Relaxed structures from a DFT study of atomic H adsorbed on Ir(100)

They can include metastable forms and reference structures, such as a clean host or a free molecule. Learned potentials proposed many of the starting structures, and made any amorphous part.

A slab (HIr80), relaxed in rev-vdW-DF2 with the first 48 atoms held:
81
Lattice="10.9144 0 0 0 10.9144 0 0 0 22.5" pbc="T T F"
Ir 0 0 6
Ir 2.729 0 6
Ir 5.457 0 6
Ir 8.186 0 6
Ir 0 2.729 6
Ir 2.729 2.729 6
Ir 5.457 2.729 6
Ir 8.186 2.729 6
Ir 0 5.457 6
Ir 2.729 5.457 6
Ir 5.457 5.457 6
Ir 8.186 5.457 6
Ir 0 8.186 6
Ir 2.729 8.186 6
Ir 5.457 8.186 6
Ir 8.186 8.186 6
Ir 1.364 1.364 7.929
Ir 4.093 1.364 7.929
Ir 6.822 1.364 7.929
Ir 9.55 1.364 7.929
Ir 1.364 4.093 7.929
Ir 4.093 4.093 7.929
Ir 6.822 4.093 7.929
Ir 9.55 4.093 7.929
Ir 1.364 6.822 7.929
Ir 4.093 6.822 7.929
Ir 6.822 6.822 7.929
Ir 9.55 6.822 7.929
Ir 1.364 9.55 7.929
Ir 4.093 9.55 7.929
Ir 6.822 9.55 7.929
Ir 9.55 9.55 7.929
Ir 0 0 9.859
Ir 2.729 0 9.859
Ir 5.457 0 9.859
Ir 8.186 0 9.859
Ir 0 2.729 9.859
Ir 2.729 2.729 9.859
Ir 5.457 2.729 9.859
Ir 8.186 2.729 9.859
Ir 0 5.457 9.859
Ir 2.729 5.457 9.859
Ir 5.457 5.457 9.859
Ir 8.186 5.457 9.859
Ir 0 8.186 9.859
Ir 2.729 8.186 9.859
Ir 5.457 8.186 9.859
Ir 8.186 8.186 9.859
Ir 1.364 1.364 11.82
Ir 4.091 1.362 11.817
Ir 6.822 1.366 11.814
Ir 9.552 1.362 11.817
Ir 1.364 4.093 11.82
Ir 4.091 4.095 11.817
Ir 6.822 4.092 11.814
Ir 9.552 4.095 11.817
Ir 1.364 6.822 11.821
Ir 4.095 6.822 11.826
Ir 6.822 6.819 11.822
Ir 9.548 6.822 11.826
Ir 1.364 9.549 11.821
Ir 4.095 9.55 11.826
Ir 9.548 9.55 11.826
Ir 6.822 9.553 11.822
Ir 0.001 0.001 13.641
Ir 2.728 0.001 13.641
Ir 5.455 0.017 13.64
Ir 8.188 0.017 13.64
Ir 2.73 2.729 13.639
Ir 5.457 2.729 13.637
Ir 8.186 2.729 13.637
Ir 10.913 2.729 13.639
Ir 5.455 5.441 13.64
Ir 8.188 5.441 13.64
Ir 0.001 5.456 13.641
Ir 2.728 5.456 13.641
Ir 0.005 8.186 13.643
Ir 2.723 8.186 13.643
Ir 5.453 8.186 13.664
Ir 8.19 8.186 13.664
H 6.821 8.186 14.84

A slab (HIr80), relaxed in rev-vdW-DF2 with the first 48 atoms held:
81
Lattice="10.9144 0 0 0 10.9144 0 0 0 22.5" pbc="T T F"
Ir 0 0 6
Ir 2.729 0 6
Ir 5.457 0 6
Ir 8.186 0 6
Ir 0 2.729 6
Ir 2.729 2.729 6
Ir 5.457 2.729 6
Ir 8.186 2.729 6
Ir 0 5.457 6
Ir 2.729 5.457 6
Ir 5.457 5.457 6
Ir 8.186 5.457 6
Ir 0 8.186 6
Ir 2.729 8.186 6
Ir 5.457 8.186 6
Ir 8.186 8.186 6
Ir 1.364 1.364 7.929
Ir 4.093 1.364 7.929
Ir 6.822 1.364 7.929
Ir 9.55 1.364 7.929
Ir 1.364 4.093 7.929
Ir 4.093 4.093 7.929
Ir 6.822 4.093 7.929
Ir 9.55 4.093 7.929
Ir 1.364 6.822 7.929
Ir 4.093 6.822 7.929
Ir 6.822 6.822 7.929
Ir 9.55 6.822 7.929
Ir 1.364 9.55 7.929
Ir 4.093 9.55 7.929
Ir 6.822 9.55 7.929
Ir 9.55 9.55 7.929
Ir 0 0 9.859
Ir 2.729 0 9.859
Ir 5.457 0 9.859
Ir 8.186 0 9.859
Ir 0 2.729 9.859
Ir 2.729 2.729 9.859
Ir 5.457 2.729 9.859
Ir 8.186 2.729 9.859
Ir 0 5.457 9.859
Ir 2.729 5.457 9.859
Ir 5.457 5.457 9.859
Ir 8.186 5.457 9.859
Ir 0 8.186 9.859
Ir 2.729 8.186 9.859
Ir 5.457 8.186 9.859
Ir 8.186 8.186 9.859
Ir 1.362 1.364 11.82
Ir 4.096 1.364 11.82
Ir 6.821 1.365 11.829
Ir 9.551 1.365 11.83
Ir 1.365 4.094 11.817
Ir 4.092 4.094 11.817
Ir 6.822 4.091 11.821
Ir 9.55 4.09 11.82
Ir 1.365 6.821 11.817
Ir 4.092 6.821 11.817
Ir 6.822 6.824 11.82
Ir 9.55 6.825 11.82
Ir 6.821 9.55 11.828
Ir 1.362 9.551 11.821
Ir 4.096 9.551 11.821
Ir 9.55 9.55 11.829
Ir 0.009 0 13.643
Ir 2.728 0 13.639
Ir 5.447 0 13.642
Ir 0.005 2.734 13.642
Ir 2.728 2.729 13.64
Ir 5.451 2.734 13.642
Ir 8.185 2.739 13.643
Ir 0 5.457 13.64
Ir 2.728 5.457 13.639
Ir 5.456 5.457 13.64
Ir 8.185 5.458 13.639
Ir 0.005 8.18 13.641
Ir 2.728 8.185 13.64
Ir 5.451 8.18 13.641
Ir 8.185 8.176 13.643
Ir 8.184 -0.001 13.676
H 8.17 0.012 15.281
